First-principles data

1. Hf<sub>0.5</sub>Zr<sub>0.5</sub>O<sub>2</sub> with the antipolar Pbca structure, epitaxial constraint: polar phase (001), biaxial strain +3%, orientation of lowest energy for this phase, 1 SQS, Hf<sub>16</sub>Zr<sub>16</sub>O<sub>64</sub>: r2SCAN+rVV10 ECN(Hf) 6.8, mean interatomic distance from Hf to its bonded neighbors 2.157 angstrom, ECN(Zr) 6.8, mean interatomic distance from Zr to its bonded neighbors 2.169 angstrom, ECN(O) 3.4, mean interatomic distance from O to its bonded neighbors 2.160 angstrom
2. tetragonal (P42/nmc) HfO<sub>2</sub> with uncompensated O vacancies on 1.56% of the O sites, sharing the in-plane lattice of the polar phase's (111) film at +2% biaxial strain, in the orientation where its own energy is lowest, Hf<sub>32</sub>O<sub>63</sub> computational cell: r2SCAN+rVV10 (remark: the tetragonal cell is distorted, and is tetragonal only on average) ECN(Hf) 6.4, mean interatomic distance from Hf to its bonded neighbors 2.127 angstrom, ECN(O) 3.3, mean interatomic distance from O to its bonded neighbors 2.128 angstrom
3. rutile-type TiO<sub>2</sub> with 1 Hf substituted for Ti per 8 formula units, biaxially strained (001) film, ε = +2%, space group C2: r2SCAN+rVV10 (remark: not checked against measurements) effective co-ordination number of hafnium 6, Δr<sub>max</sub>(Hf) from the ideal site 0.02 angstrom, Δr<sub>max</sub>(O) from the ideal site 0.11 angstrom
4. perovskite cell of 4 SrTiO<sub>3</sub> units with 1 of its titanium atoms replaced by hafnium, biaxially strained (111) film, ε = +2%, space group P1: r2SCAN+rVV10 (remark: not checked against measurements; for one orientation of the dopants) effective co-ordination number of hafnium 6, Δr<sub>max</sub>(Hf) from the ideal site 0.04 angstrom, ⟨Ti–X⟩ bond length 1.951 angstrom, shortest bond distance involving titanium 1.851 angstrom, effective co-ordination number of titanium 5.5, Δr<sub>max</sub>(Ti) from the ideal site 0.17 angstrom
5. noncentrosymmetric orthorhombic Pca2₁ polymorph of HfO<sub>2</sub>, (011) film, biaxial in-plane strain of +1%: r2SCAN+rVV10 ECN(Hf) 6.8, mean interatomic distance from Hf to its bonded neighbors 2.137 angstrom, ECN(O) 3.4, mean interatomic distance from O to its bonded neighbors 2.136 angstrom